Calculated properties

GaSn2Br4Cl in I4/mcm / r²SCAN, averaged at 300 K / mean hole effective mass m_h*: 1.97 m_0
KYS₂ in R3̄m / PBE, averaged at 300 K / mean hole effective mass m_h*: 0.901 m_0
LiAg3O2 in Ibam / r²SCAN, averaged at 300 K / mean hole effective mass m_h*: 0.71 m_0
NaInO₂ in R3̄m / r²SCAN, averaged at 300 K / mean hole effective mass m_h*: 2.94 m_0
PON in I2₁2₁2₁ / a calculation of effective masses (r²SCAN on HSE06's structure, without spin-orbit coupling) / mean hole effective mass m_h*: 2.34 m_0 / conduction-band density of states effective mass: 0.87 m_0 / effective electron mass m_n* in the direction of lowest mass: 0.69 m_0 / heaviest principal electron mass: 0.88 m_0 / vertical energy gap from the conduction band edge to the next band up: 0.18 eV / r2SCAN DOS effective mass of holes: 2.34 m_0
PdIBr in Pc / r²SCAN+rVV10, averaged at 300 K / mean hole effective mass m_h*: 1.14 m_0
ordered Mg₀.₇₅Zn₀.₂₅O in Cmmm / a calculation of effective masses (r²SCAN on HSE06's structure, without spin-orbit coupling) / mean hole effective mass m_h*: 3.40 m_0 / conduction-band density of states effective mass: 0.33 m_0 / effective electron mass m_n* in the direction of lowest mass: 0.33 m_0 / heaviest principal electron mass: 0.34 m_0 / vertical energy gap from the conduction band edge to the next band up: 3.68 eV / hole density-of-states effective mass: 18.24 m_0
Na2CaTa2O7 in I4/mmm / a calculation of effective masses (r²SCAN on HSE06's structure, without spin-orbit coupling) / mean hole effective mass m_h*: 3.57 m_0 / conduction-band density of states effective mass: 1.18 m_0 / effective electron mass m_n* in the direction of lowest mass: 0.31 m_0 / vertical energy gap from the conduction band edge to the next band up: 0.13 eV / hole density-of-states effective mass: 5.63 m_0 / lowest hole effective mass in any crystal direction: 2.65 m_0
KMn₂SbSe in I4mm / r²SCAN, averaged at 300 K / mean hole effective mass m_h*: 0.42 m_0
K₂MgZnP₂ in Pmmn / a calculation of effective masses (r²SCAN on HSE06's structure, without spin-orbit coupling) / mean hole effective mass m_h*: 0.58 m_0 / conduction-band density of states effective mass: 0.21 m_0 / effective electron mass m_n* in the direction of lowest mass: 0.21 m_0 / heaviest principal electron mass: 0.24 m_0 / vertical energy gap from the conduction band edge to the next band up: 0.57 eV / hole density-of-states effective mass: 1.10 m_0
BeIn₂Te₄ in I4̄2m / r²SCAN+rVV10, averaged at 300 K / mean hole effective mass m_h*: 0.54 m_0
ZnAsSe₃ in R3̄ / r²SCAN+rVV10, averaged at 300 K / mean hole effective mass m_h*: 0.83 m_0